Simulation summary

## Th3SiBi2 (Fddd)
r2SCAN, with independent particles results
thin-film extinction coefficient (k) at λ = 193 nm: 2.60
real part of the film's complex refractive index at 193 nm: 1.09
thickness giving an optical density (OD) of 3 at a wavelength of 193 nm: 43 nm

## rock-salt SrO (Fm-3m)
r2SCAN with the gap of HSE06, with independent particles results
thin-film extinction coefficient (k) at λ = 193 nm: 0.44
real part of the film's complex refractive index at 193 nm: 2.15

## MoCo3 (P-6m2)
r2SCAN, with independent particles results
thin-film extinction coefficient (k) at λ = 193 nm: 2.28
real part of the film's complex refractive index at 193 nm: 1.18
thickness giving an optical density (OD) of 3 at a wavelength of 193 nm: 49 nm

## La4PdCu3 (Pmm2)
r2SCAN, with independent particles results
thin-film extinction coefficient (k) at λ = 193 nm: 1.58
real part of the film's complex refractive index at 193 nm: 1.07